Calculated properties

Within r²SCAN + T-matrix, a Re-on-Al substitution in aluminum nitride AlN (net charge: +2, number of unpaired electrons: 2) (remark: not checked against measurements; the defect's scattering is probably a little low; a charged defect's resonance can depend on the cell's size; leaves out scattering by the defect's spin or reorientation) is found to have a minimum resonant phonon-scattering frequency, sharp or broad, from the phase shifts δ(ω) of 2.5 THz.
Within G0W0@ωB97X-D3(BJ)//ωB97X-D3(BJ), gaseous SeI3 (name: selenium triiodide) (remark: not checked against measurements) is found to have a binding energy of occupied level 1 counted down from the HOMO, degenerate levels counted once of 8.3 eV, a binding energy of occupied level 2 counted down from the HOMO, degenerate levels counted once of 9.3 eV, a binding energy of occupied level 3 counted down from the HOMO, degenerate levels counted once of 9.6 eV, a binding energy of occupied level 4 counted down from the HOMO, degenerate levels counted once of 9.7 eV, a binding energy of occupied level 5 counted down from the HOMO, degenerate levels counted once of 10.0 eV and a binding energy of occupied level 6 counted down from the HOMO, degenerate levels counted once of 10.1 eV.
An ordered monolayer of the phosphonic acid C11H23O3P (R-PO(OH)2 → RPO3H* + H*, R = undec-10-enyl, H* on a surface anion) on bare monoclinic HfO2(001) was studied in rev-vdW-DF2 (remark: this kind of calculation missed its lab check; at one density or more, includes a rearrangement of the surface; at one density or more, protons moved, so the layer isn't quite the equation's product), where its preferred areal density based on per-molecule energy (2.53 versus 3.79) equals 2.53 molecules/nm².
Se-substituted GaSb (F-43m, 3.12% Se occupancy on the Sb site, 5.5×10²⁰ cm⁻³) (periodically repeated neutral impurity, at the pure host's r2SCAN+rVV10 lattice constants, SOC not included) was studied in r²SCAN (remark: the same calculation in HSE06 missed its lab check; the mass is rough, as the band is strongly mixed; the sampled k-points may miss some valleys), where its electron optical effective mass equals 0.193 m_e and its unscreened Drude plasma energy equals 1.98 eV.
an intact Sn-Al bond near the interface of a-Al2O3 on SnO(001) (0.7 Å into the SnO from interface 1, at a site bonded to 1 Al + 4 O, Fermi level at the VBM of SnO) was studied in r²SCAN+rVV10 (remark: one site in one model; not checked against measurements), where its relative formation energy at q = 0, referenced to the neutral site as built equals 0.00 eV.
Y on La's site next to Zr on La's site in hexagonal La2O3 (P-3m1) (charge +1, on the O site with 4 La at 2.37 to 2.45 Å, atom: O with 1 Zr at 2.18 Å, 1 Y at 2.52 Å and 4 La at 2.67 to 3.23 Å, 2.2 Å from the defect) was studied in PBEsol ΔSCF on r²SCAN geometries (remark: such values missed their lab check), where its O 1s BE shift referenced to the same crystallographic site in the pristine host equals 0.47 eV and its ΔEB(O 1s) relative to the perfect-crystal O site average equals 0.21 eV.
Ru/Si-terminated CsCl-type RuSi(110) precovered with 4.1 I per nm², with RuF5 adsorbed (periodic surface cell of 0.97 square nanometres) was studied in rev-vdW-DF2 (remark: the surface itself rearranges; an adsorbed state may be short-lived; it may split as it lands), where its net Bader charge of the adsorbate equals -2.16 e, its adsorption-induced work function shift Δφ equals 1.02 eV and its largest harmonic frequency of the adsorbed species equals 603 cm^-1.
Within r²SCAN, an O atom (bonded to 4 In; 3.85 Å from the defect) at interstitial H (charge -1; as H on metal; nearest metals In at 1.8 Å, In at 2.0 Å, In at 2.1 Å, Ga at 3.2 Å and In at 3.5 Å) in amorphous In-Ga oxide (In:Ga = 2:1) (remark: such values missed their lab check; a learned potential made the glass; usually not the lowest form at this charge) is found to have a NQCC C_Q for ¹⁷O of 2.42 MHz and an EFG asymmetry parameter η of 0.38.
Within r²SCAN+rVV10, cubic rocksalt (B1) ZnO doped with scandium on 12.5% of the cation sites, charge-balanced by vacancies on 6.25% of the cation sites (0 GPa, Zn39Sc6O48 quasirandom supercell, single configuration) is found to have an average QTAIM atomic charge of Sc of 2.07 e, an average QTAIM atomic charge of Zn of 1.33 e and an average QTAIM atomic charge of O of -1.34 e.
Within r²SCAN+rVV10, the etch step (*O)2SiF2 + HF(g) + H2O(g) → (*O)SiF3 + *OH + H2O(g) (HF breaking the Si-O back bond, with H2O as the proton's relay) on F-covered SiO2(0001) (α-quartz, 9.7 F/nm²) (lateral cell size: 1.44 nm²) (remark: a state may be no true minimum) is found to have a length of the newly formed Si–F bond in the product of 1.57 Å and a length of the newly formed O–H bond in the product of 0.96 Å.
Within r²SCAN on r²SCAN+rVV10 geometries, a C atom (bonded to 3 H and N; one of 4 alike) of intact adsorbed SiMe2(NMe2)2 on bare MgO(100) surface (at a coverage of 0.71/nm²) is found to have a ground-state partial charge on C from Bader analysis of 0.35 e, a q_Bader(C) with the core hole (hole charge included) of -0.79 e, a Bader electrons gained by the adsorbate upon core-hole creation (overestimates the charge transfer) of 0.11 and a highest minus lowest initial-state C 1s core-level shift (CLS) among like atoms of 0.13 eV.
Within ωB97M-V with measured sublimation enthalpies and rev-vdW-DF2's formation energy of the solid, the reaction Ti(N(CH3)2)2Cl2(g) + 2 Al(CH3)3(g) + 3/2 H2(g) → TiAl(s) + Al(CH3)Cl2(g) + 2 CH3NCH2(g) + 5 CH4(g) (remark: this method missed its lab check) is found to have a ΔH_rxn(298 K) of -0.87 eV.
Within rev-vdW-DF2, Hf in place of one N atom 4.3 Å below the TiN(100) surface (Hf relaxes off the site) is found to have a vertical offset of Hf above the highest atoms of the clean substrate of -3.40 Å, a Hf offset from the lattice site of 1.23 Å, a shortest Hf–N distance of 2.10 Å, a shortest Hf–Ti distance of 2.24 Å, a Bader charge on Hf of 0.60 e and a maximal displacement magnitude among host atoms of 0.84 Å.
HCOOH precursor or reactant on an unpassivated β-Si3N4(0001) surface (molecularly adsorbed at 0.67 per nm²) was studied in r²SCAN+rVV10 (remark: not checked against measurements; the surface is metastable, as it has a lower form; at best metastable, as a reacted form is lower in r2SCAN+rVV10), where its electronic adsorption energy ΔE_ads, exothermic negative equals -2.83 eV.
An O atom (bonded to 1 In and 2 Zn; 3.53 Å from the defect) at an O vacancy (charge 0; the missing O was bonded to 2 In, 1 Ga and 1 Zn; nearest metals Ga at 1.6 Å, In at 1.9 Å, Zn at 2.3 Å, In at 2.7 Å and Ga at 3.0 Å) in amorphous In-Ga-Zn-O (In:Ga:Zn = 1:1:2) was studied in r²SCAN (remark: not checked against measurements; a learned potential made the glass; includes a lasting rearrangement of the glass; with the core hole its sign may differ), where its initial-state O 1s core-level shift (CLS) from the mean O binding energy in the defect-free film equals -0.52 eV and its initial-state oxygen 1s core-electron binding energy minus that of the same atom without the defect equals 0.01 eV.
Within r²SCAN, the recoil ejection of AlF from the surface of reconstructed amorphous Al2O3 with F (collective outward-normal kick to AlF including bridging ligands, 4 Al-O, 1 Al-F and 1 F-Al surface bonds, Al 2.99 Å below the highest atom, 1.11 nm² cell, 0 K) (remark: a learned potential made the glass; on a coarse k-mesh that may miss the band edges) is found to have a calculated bandgap (Eg) of the slab model before recoil momentum is imparted of 4.74 eV.
Within HSE06, a Ni-on-Al substitution in rhombohedral perovskite LaAlO3 (lowest-energy configuration for each charge state) (remark: rough, as the host's stress is far from linear; the supercell may bias an open shell's anisotropy; not checked against measurements) is found to have a minimum principal component of the elastic dipole tensor for q = 0 (positive = expansive) of 0.6 eV, an intermediate eigenvalue of the elastic dipole tensor in charge state 0 (positive for lattice expansion) of 2.2 eV and a highest principal component of the elastic dipole tensor, P_max (charge state 0, positive for expansion of the host) of 5.5 eV.
Within RPBE ΔSCF on r²SCAN+rVV10 geometries, a surface Ru atom (bonded to 3 H and 9 Ru, and to Si of the adsorbate; 0.3 Å above the adsorbate-free surface's top heavy atom; one of 2 alike) beside reacted SiH2(NHtBu)2 (turned into C8H23N2Si (with H from the slab, on Ru)) on H-covered Ru(0001) (θ = 1 ML, fcc sites) (at a coverage of 0.63/nm²) (remark: its lab check passed, but had no case like this; other products may be lower) is found to have a Ru 3d5/2 core-level binding energy (CLBE, Fermi-level reference, aligned to one measured peak) of 280.00 eV and a Ru 3d5/2 BE shift from the substrate signal of 0.00 eV.
Within r²SCAN with a full core hole, an O atom (of a hydroxyl; neighbours Zn at 2.00 Å (which has 5 O), In at 2.24 Å (6 O), In at 2.32 Å (6 O); H at 0.990 Å; 0.99 Å from the defect) at interstitial H (charge +1; as a hydroxyl; nearest metals Zn at 2.5 Å, In at 2.8 Å, In at 2.9 Å, In at 3.0 Å and In at 3.0 Å) in amorphous In-Ga-Zn-O (In:Ga:Zn = 10:1:1) (remark: such values missed their lab check; a learned potential made the glass; the structure isn't a minimum in HSE06; includes a lasting rearrangement of the glass) is found to have an O K-edge XAS onset shift vs. the same atom in the defect-free structure of 2.11 eV and a defect-induced shift of the same atom's O K-edge absorption centroid of 1.09 eV.
Rh(100) with adsorbed cyclo-CH(O)CHCH2CH2CHCH was studied in optB88-vdW//rev-vdW-DF2 (remark: the same calculation in rev-vdW-DF2 missed its lab check), where its formation energy taking H2O(g), CH4(g) and H2(g) as reference states equals 4.71 eV.
outward diffusion of F at the Si-terminated tetragonal MoSi2(112) surface (1.2 F atoms/nm², from its most stable site 2.15 to 4.3 Å deep to that up to 2.15 Å deep) was studied in RPBE on rescaled rev-vdW-DF2 geometries (remark: not checked against measurements; not the effective barrier, as the route passes a lower minimum that would trap the atom), where its saddle-point energy relative to the initial site, ZPE not included equals 0.77 eV.
The reaction Si-O + H2 → Si-H + H-O of one molecule with one Si-O bond in amorphous-phase ZrSiO4 (at one 1.59 Å bond of the attacked SiO4 unit, selected for low transition-state energy, the leaving O bridging 1 Si and 1 Zr at an angle of 126°) was studied in r²SCAN on r²SCAN+rVV10 geometries (remark: not checked against measurements; a learned potential made the glass; the search is unsure in glasses with a metal), where its ΔE(free molecule + empty glass → pre-reaction complex) equals 0.18 eV.
Within r²SCAN + T-matrix and Boltzmann transport, C on O's site in rutile SnO2 (P42/mnm) (charge -1, 1 unpaired electron, no free-carrier scattering, 1e20 defects/cm³) (remark: this method missed its lab check on dopants that give free carriers; leaves out scattering by the defect's spin or reorientation) is found to have a mean phonon-defect scattering rate τ⁻¹ at 1.5 THz from the mass perturbation VM alone of 0.00079 ns⁻¹, a mean phonon-defect scattering rate τ⁻¹ at 2 THz from the mass perturbation VM alone of 0.0023 ns⁻¹, a mean phonon-defect scattering rate τ⁻¹ at 3 THz from the mass perturbation VM alone of 0.010 ns⁻¹, a mean phonon-defect scattering rate τ⁻¹ at 4 THz from the mass perturbation VM alone of 0.048 ns⁻¹, a mean phonon-defect scattering rate τ⁻¹ at 6 THz from the mass perturbation VM alone of 0.66 ns⁻¹ and a mean phonon-defect scattering rate τ⁻¹ at 8 THz from the mass perturbation VM alone of 12 ns⁻¹.
Hacac (enol) on bare InAs(110) (molecularly adsorbed at 0.64 per nm²) was studied in r²SCAN+rVV10 (remark: this method missed its lab check), where its electronic adsorption energy ΔE_ads, exothermic negative equals -1.05 eV.
the reactant complex of the gas-phase ligand exchange Rh(EtCp)(cod) + AlH3 → RhH(cod) + AlH2(EtCp) (singlet; cod: 1,5-cyclooctadiene) was studied in ωB97X-D3(BJ), where its aluminum–carbon distance for the bond that the reaction forms equals 2.85 Å and its Al-C MBO (bond formed on reaction) equals 0.12.
N on O's site next to a vacancy of O in cubic Y2O3 (Ia-3) (charge 0, spin 1/2, about C1 symmetry, nucleus: O with 4 Y at 2.23 to 2.30 Å, 2.23 Å from the atom with the most spin) was studied in PBEsol on HSE06 geometries, where its ¹⁷O A_iso equals -8.58 MHz, its ¹⁷O dipolar hyperfine coupling T (A∥ = a_iso + 2T) equals -1.60 MHz, its oxygen-17 quadrupole coupling constant (QCC) equals -0.76 MHz and its integrated spin magnetization in the atom's Voronoi volume equals 0.011 electrons.
the reaction Ir(MeCp)(cod)* → Ir(cod)* + (MeCp)* on Ir(111) precovered with 5.0 O per nm² (1.61 nm² cell, cod: 1,5-cyclooctadiene) was studied in optB88-vdW//rev-vdW-DF2 (remark: the same calculation in rev-vdW-DF2 missed its lab check on clean surfaces' barriers; the barrier may be too high, as the path starts above the reactants' lowest state; the saddle is mainly another motion than the bond's breaking; the clean surface's value is doubtful), where its ΔΔE_TS (covered − clean, each vs. gas phase) equals 0.02 eV.
Within ωB97M-V/C-PCM//B3LYP-D4, Si-O bond breaking by HF in the water-solvated Si(CH3)(OH)2-OSiH3 cluster model of a low-permittivity organosilicate (4 added explicit waters, c(etchant) = 1 mol/L, along the associative path) (remark: this method missed its lab check; in ωB97M-V/SMD it lies below a neighboring minimum, so is no barrier from that side) is found to have a G_rel of the 2nd TS (H transfer, 25 °C, reference: reactants at infinite separation) of 56.3 kJ mol⁻¹ and a free energy at 25 °C of the third activated complex (cleavage of the Si-O bond) with the separated reactants taken as zero of 48.1 kJ mol⁻¹.
N on a lattice site in cubic diamond (C) (q = -1, C3v) was studied in PBEsol at r²SCAN's lattice, where its interatomic distance d_N–C from the defect N, averaged over 3 adjacent C atoms equals 1.443 Å.
Within r²SCAN with HSE06 band edges + a polaron self-interaction correction, a Sc-on-Hf substitution in hafnium zirconium oxide HfZrO4 (P21) (chemically ordered alloy) (remark: less sure for a partly filled d or f shell; a charge may not be stable; the host's gap may be too narrow; this method missed its lab check) is found to have a (+/0) level relative to the valence band maximum of 0.87 eV, a (+/0) level's depth below the conduction band minimum of 4.83 eV, a (0/−) level relative to the valence band maximum of 0.91 eV and a (0/−) level's depth below the conduction band minimum of 4.80 eV.
Within HSE06 on r²SCAN geometries, MgZnO2 (Pmc21) with In replacing 6.25% of the Mg atoms, i.e. 1.3×10²¹ In atoms per cm³ (non-SOC calculation, ordered alloy host at its undoped r2SCAN lattice constants, periodic neutral impurity array) (remark: not checked against measurements) is found to have a number of free electrons per dopant atom of 1 and a calculated band gap of the pristine host of 3.844 eV.
Ar interstitial migration in tantalum nitride TaN (P-6m2) (equilibrium configuration Ar replacing N (host N ejected), highest transition state on the [001] path, Ar with 3 N and 6 Ta nearest neighbours) was studied in r²SCAN (remark: rough, from a coarse k-mesh), where its relaxation volume ΔV_rel equals 19.2 Å3.